1. cleavage of the Si–Ge bond by aqueous HF₂⁻ in the SiF₃-Ge(GeH₃)₃ cluster model of SiGe, 3 extra explicit H2O, [etchant] = 1 M, associative pathway: ωB97M-V/C-PCM//B3LYP-D4 (remark: this method missed its lab check; in ωB97M-V/SMD it lies below a neighboring minimum, so is no barrier from that side) fourth transition-state free energy with respect to infinitely separated reactants (hydrogen transfer, 25 °C) -23.7 kJ/mol
2. fluorinated monoclinic HfO2(-111), with 18.3 F per nm², reaction Hf* + pyridine(g) → Hf(py)* (py = pyridine) at a top Hf atom (originally bonded to 6 F; already out on the surface, 6.3 Å from its lattice site), in a rebuilt form of the surface, 1.31 nm² cell: RPBE//r2SCAN+rVV10 (remark: not checked against measurements; the surface has many rebuilt forms, and lower ones may exist; the surface is metastable, as it has a lower form) reaction energy for uptake of the ligand 0.20 eV
3. O1 Zn1, (V(O)–S(O)) defect complex, charge +1, spin 1/2, about Cs symmetry, nucleus: Zn with 3 O at 1.93 to 1.94 Å, 3.07 Å from the atom with the most spin, mean of 2 alike: hybrid DFT (HSE06) (remark: this charge is never the stable one; the isotropic part lacks core polarization) smallest-magnitude principal value of the ⁶⁷Zn hyperfine tensor 72.0 MHz, intermediate-magnitude principal value of the ⁶⁷Zn hyperfine tensor 72.5 MHz, zinc-67 hyperfine interaction along the principal axis of strongest coupling 91.7 MHz
4. N₂H₄* → 2 NH₂* on Ir(111) with 1.2 EtCp/nm² preadsorbed, 1.61 nm² surface supercell: rev-vdW-DF2 (remark: not checked against measurements) surface reaction energy ΔE, each adsorbate in its own cell -1.08 eV
5. bare (111)-oriented copper surface, B atom (in B2H5; bonded to 4 H and B) of the adsorbed product of the step B2H6 → H* + B2H5* (B2H6 dissociates at its B-H bond), areal coverage of 1.14 per square nanometer: r2SCAN on r2SCAN+rVV10 geometries (remark: the product may have lower forms) ground-state Bader charge of B 1.78 e, q_Bader(B) with the core hole (hole charge included) -0.27 e, number of electrons gained by the adsorbate on core-hole formation from Bader analysis, which overestimates the charge transfer 0.82
6. hydroxylated hexagonal La₂O₃(0001) with 10.0 × 10¹⁴ OH per cm², band of the bend of OH bonded to Hf and two La (the 2nd highest in wavenumber of 3 such; one mode per cell) at the reacting site after the step O-H* + HfCl4 → O-HfCl3* + HCl, 1.2 nm² supercell: r2SCAN+rVV10 (remark: not checked against measurements; one of several forms of this termination; the product may have lower forms) integrated IR absorption intensity per cell, polarised along the surface normal 12 km/mol
7. decomposition of adsorbed (CH₃)₂NNH₂ to adsorbed N(CH₃)₂ and adsorbed NH₂ on Mo(110) with 10.7 preadsorbed O atoms per nm², 1.12 nm² surface supercell: RPBE//rev-vdW-DF2 (remark: the layer rearranges into a higher form than its reference, and a lower one may exist; the layer has a lower arrangement that the search missed) intrinsic activation energy of the surface step, from the adsorbed reactant 0.83 eV
8. amorphous InZnO_x (In/Zn = 1/1), O atom (bonded to 3 In and 1 Zn; 3.03 Å from the defect) at an O vacancy with one H 4.6 Å away (charge -1; as H on metal; the missing O was bonded to 3 In and 1 Zn; the metals nearest to the vacant site are In at 1.7 Å, In at 2.3 Å, In at 2.5 Å, In at 2.5 Å and Zn at 3.5 Å): DFT (r2SCAN) (remark: not checked against measurements; a learned potential made the glass; it may ionize in a larger cell; metals trap two of the electrons, and in HSE06 such forms are almost never as stable as charge +1; without the cell's charged background, about 0.2 eV higher per unit of positive charge; with the core hole its sign may differ) O 1s binding energy shift in the initial-state approximation, relative to the O mean in the pristine film -0.29 eV, O 1s binding energy shift without final-state effects, relative to the same atom in the absence of the defect -0.60 eV
9. decomposition of adsorbed CHCCHCH(O)CC to adsorbed CHCCHCHO and adsorbed C2 on the Rh(100) surface: harmonic transition-state theory on optB88-vdW//rev-vdW-DF2 (remark: the same calculation in rev-vdW-DF2 missed its lab check on barriers; the saddle has no imaginary mode on a rigid slab) log10 k_fwd (s⁻¹) at 200 °C 4.9, log10 k_fwd (s⁻¹) at 300 °C 6.5, log10 k_fwd (s⁻¹) at 400 °C 7.6, common logarithm of the rate constant of the back reaction in s⁻¹ per site, at 300 °C and unit coverages 5.5
10. bare (1̄11)-oriented monoclinic ZrO₂ surface, ordered monolayer of the alcohol C10H5F17O (R-OH → RO* + H*, R = 1H,1H,2H,2H-perfluorodecyl, H* on a surface anion): optB88-vdW on rev-vdW-DF2 geometries (remark: this kind of calculation missed its lab check; at one density or more, protons moved, so the layer isn't quite the equation's product) surface density that minimises the energy per molecule, of the two values 2.25 and 3.38 2.25 molecules/nm²
11. amorphous oxide with a metal composition of In:Ga:Zn = 3:1:2, In atom (bonded to 6 O; 3.91 Å from the defect) at two interstitial H from a split H2 (charge 0; as one H on metal and a hydroxyl; the metals nearest to either H are Zn at 1.6 Å, Zn at 1.9 Å, Ga at 2.3 Å, Zn at 2.5 Å and In at 2.7 Å): LAK on r2SCAN geometries (remark: such values missed their lab check, which had only other elements; a learned potential made the glass; includes a lasting rearrangement of the glass) ¹¹⁵In quadrupolar coupling constant C_Q 177 MHz
12. cubic In₂O₃, Zn(In) center, In site with O coordination number 6 and average bond distance 2.19 Å, supercell moment 2 μB for charge +1, 1 μB for charge 0: DD-r2SCAN (remark: the same atoms are lower as another defect; from an extrapolated curve; such barriers missed their lab check, and real ones can be far lower) classical barrier for electron capture at charge state +1 (configuration-coordinate diagram) 0.29 eV